{"formula": "rock-salt baria", "sg": "Fm-3m", "xc": "Hartree-Fock", "calculated widest DOS gap near the Fermi level EF [eV]": 10.82, "calculated energy separation between the highest filled and lowest empty states [eV]": 10.82, "lab value": "band gap = 3.98 eV (NaCl structure, 2 K, direct, at X)"}
{"formula": "HfTiRu6C", "sg": "F-43m", "xc": "MACE-MPA-0 (machine-learned potential)", "mean atomic volume [Å3/atom]": 14.0}
{"formula": "Zr₂FePt₉", "sg": "P4/mmm", "case": "Hf atom occupying a Zr lattice site (Hf_{Zr}), 1 of 4 replaced", "xc": "r²SCAN", "remark": "not the ground state", "density of electronic states g(E) within roughly 0.4 eV on either side of the Fermi level [states/eV per atom]": 0.478, "DOS spin polarization near EF [%]": -25.36, "net magnetic moment of the simulation cell (spin only) [μB]": 10.25, "maximum spin magnetic moment on a single atom [μB]": 3.709}
{"formula": "LiO₂Cl", "case": "Br atom occupying a Cl lattice site (Br_{Cl}) in a sheet, 1 of 8 replaced", "xc": "r²SCAN", "substitution energy [eV]": 0.15}